First-principles data

When orthorhombic W2In2PSi (Amm2) is calculated with PBE+D3(BJ), the average DOS within approximately ±0.2 eV of the Fermi level is 0.482 states/eV per atom.
We ran PBE+rVV10L on tetragonal Ba3Zr3Sn2C2 (P-4m2) and found that its average DOS within approximately ±0.2 eV of the Fermi level is 0.623 states/eV per atom.
When rhombohedral CoNiSi4 (R-3m) (uniaxial strain ∥ [0001]: +4.5%, transverse dimensions constant) is calculated with DFT-LDA, the average DOS within approximately ±0.2 eV of the Fermi level is 0.207 states/eV per atom.
When cubic Zn2CdPb (F-43m) is calculated with r2SCAN meta-GGA (remark: doubtful), the average DOS within approximately ±0.2 eV of the Fermi level is 0.351 states/eV per atom.
We ran r2SCAN meta-GGA on hexagonal LiMgSn (P63/mmc) and found that its average DOS within approximately ±0.2 eV of the Fermi level is 0.401 states/eV per atom.
When tetragonal ordered Mg0.5Hg0.25Zn0.25O (P4mm) is calculated with DFT-LDA (remark: doubtful), the average DOS within approximately ±0.2 eV of the Fermi level is 0.051 states/eV per atom.
We ran PBEsol+D3(BJ) on RbBi2 (Fd-3m) (on the lattice of CsBi2) (remark: doubtful: the k-mesh, or the interpolation on it, may be too coarse) and found that its average DOS within approximately ±0.2 eV of the Fermi level is 0.657 states/eV per atom.
When a 2D form of TaO2 is calculated with DFT-LDA, the average DOS within approximately ±0.2 eV of the Fermi level is 0.839 states/eV per atom.
When trigonal TaTiCrC (P-3m1) (using the TaVCrC cell parameters) is calculated with WC, the average DOS within approximately ±0.2 eV of the Fermi level is 0.845 states/eV per atom.
When hexagonal HfSeTe (P-6m2) is calculated with DFT-LDA, the average DOS within approximately ±0.2 eV of the Fermi level is 0.363 states/eV per atom.
We ran WC on hexagonal HfN (P63/mmc) and found that its average DOS within approximately ±0.2 eV of the Fermi level is 0.392 states/eV per atom and its mean Fermi velocity ⟨vF⟩ is 4.896 10⁵ m/s.
We ran DFT (PBEsol) on hexagonal TaNb2CN2 (P-6m2) and found that its average DOS within approximately ±0.2 eV of the Fermi level is 0.404 states/eV per atom, its intraband plasma frequency ωp (isotropic average) is 3.990 eV, its ωp (basal plane) is 4.710 eV, its direction-averaged ρλ is 13.60 10⁻¹⁶ Ω m², its in-plane ρλ product is 10.10 10⁻¹⁶ Ω m² and its (ρλ)_c is 44.25 10⁻¹⁶ Ω m².
We ran r2SCAN+rVV10 on cubic Pb2NbZrO6 (Fm-3m) (uniaxially strained by +0.5% along [110]) and found that its average DOS within approximately ±0.2 eV of the Fermi level is 0.387 states/eV per atom, its E_strained − E_unstrained is 0.110 meV per atom and its uniaxial stress (+ tensile, − compressive) is 0.368 GPa.
We ran LAK on trigonal Ni3AgIn6 (P3m1) (biaxially strained by -2.4% in the (11-20) plane) and found that its average DOS within approximately ±0.2 eV of the Fermi level is 0.239 states/eV per atom.
We ran DFT (PBE) on Nb5C2N3 (R-3m) and found that its average DOS within approximately ±0.2 eV of the Fermi level is 0.447 states/eV per atom.
We ran DFT-LDA on tetragonal Ba2FeNbO6 (P4/mmm) and found that its average DOS within approximately ±0.2 eV of the Fermi level is 0.251 states/eV per atom, its spin polarization around the Fermi energy is -47.77 % and its largest local spin magnetic moment μ_spin is 3.277 Bohr magnetons.
We ran DFT (PBE) on tetragonal Ca2TiTaO6 (P4/mmm) and found that its average DOS within approximately ±0.2 eV of the Fermi level is 0.211 states/eV per atom.
When alpha-Sn (Fd-3m) is calculated with DFT (PBE), the average DOS within approximately ±0.2 eV of the Fermi level is 0.088 states/eV per atom, the VRH shear modulus G is 19.83 GPa, the aggregate Young's modulus Y (VRH) is 50.19 GPa, the second-order elastic constant C11 is 54.59 GPa, the second-order elastic constant C12 is 26.26 GPa and the second-order elastic constant C44 is 24.84 GPa. When it is measured, the C11 is 69 GPa (gray tin, 300 K), the C12 is 29 GPa (diamond) and the C44 is 36.2 GPa (gray tin, 300 K). When Sn (I41/amd) is measured, the Young's modulus is 44.3 GPa (tensile). When Sn (β, I41/amd) is measured, the shear modulus is 18 GPa.
We ran DFT (PBEsol) on hexagonal FeB2 (P6/mmm) (uniaxially strained by +1.2% along [0001]) and found that its average DOS within approximately ±0.2 eV of the Fermi level is 0.718 states/eV per atom, its mean Fermi velocity ⟨vF⟩ is 3.087 10⁵ m/s, its spin polarization around the Fermi energy is -52.64 %, its largest local spin magnetic moment μ_spin is 0.622 Bohr magnetons, its E_strained − E_unstrained is 0.816 meV per atom and its uniaxial stress (+ tensile, − compressive) is 2.606 GPa.
When Ti4InAlO2 (P-6m2) (+0.8% biaxial strain in the (10-10) plane) is calculated with DFT (PBE), the average DOS within approximately ±0.2 eV of the Fermi level is 0.670 states/eV per atom, the E_strained − E_unstrained is 1.439 meV per atom and the avg. in-plane stress (+ = tension) is 2.229 GPa.
We ran revPBE on trigonal PdPtTe2 (P-3m1) (uniaxial strain ∥ [1-100]: +2.4%, transverse dimensions constant) and found that its average DOS within approximately ±0.2 eV of the Fermi level is 0.526 states/eV per atom.
We ran DFT (PBE) on tetragonal Ni3Ag3Sn2 (P4mm) (pressure: 10 GPa) and found that its average DOS within approximately ±0.2 eV of the Fermi level is 0.435 states/eV per atom.
When delta′-LiAl3 (Pm-3m) is calculated with r2SCAN+D3(BJ)-ATM, the average DOS within approximately ±0.2 eV of the Fermi level is 0.299 states/eV per atom and the mean Fermi velocity ⟨vF⟩ is 12.24 10⁵ m/s.
When YSbTe4 (P-6m2) is calculated with PBE+D3(BJ), the average DOS within approximately ±0.2 eV of the Fermi level is 0.597 states/eV per atom.
We ran DFT (PBE) on Bi2LuAlO6 (P4/mmm) (on the lattice of Bi2ScAlO6) and found that its average DOS within approximately ±0.2 eV of the Fermi level is 0.156 states/eV per atom.
We ran r2SCAN meta-GGA on rutile-type IrO2 (pressure: 4 GPa) and found that its average DOS within approximately ±0.2 eV of the Fermi level is 0.462 states/eV per atom.
We ran DFT (PBEsol) on cubic double perovskite BaBiO3 and found that its average DOS within approximately ±0.2 eV of the Fermi level is 0.119 states/eV per atom and its total energy with respect to the C2/m structure is 30.07 meV per atom.
When cubic LuAuSn (F-43m) (uniaxially strained by -1.6% along [001]) is calculated with DFT (PBE), the average DOS within approximately ±0.2 eV of the Fermi level is 0.079 states/eV per atom, the E_strained − E_unstrained is 1.821 meV per atom and the uniaxial stress (+ tensile, − compressive) is -1.506 GPa.
When cubic In3Ge (Fm-3m) is calculated with r2SCAN meta-GGA (remark: doubtful), the average DOS within approximately ±0.2 eV of the Fermi level is 0.370 states/eV per atom.
We ran DFT (PBEsol) on cubic MoNi2Cu (Fm-3m) and found that its average DOS within approximately ±0.2 eV of the Fermi level is 1.049 states/eV per atom and its mean Fermi velocity ⟨vF⟩ is 2.019 10⁵ m/s.
When cubic ordered V3Ge0.5Si0.5 (Pm-3) (uniaxially strained by +2.4% along [001]) is calculated with rev-vdW-DF2, the average DOS within approximately ±0.2 eV of the Fermi level is 1.387 states/eV per atom.
We ran SCAN on tetragonal Ni3Cu2Al5 (P4/mmm) (uniaxially strained by +1.5% along [110]) (remark: doubtful: the k-mesh, or the interpolation on it, may be too coarse) and found that its average DOS within approximately ±0.2 eV of the Fermi level is 0.258 states/eV per atom.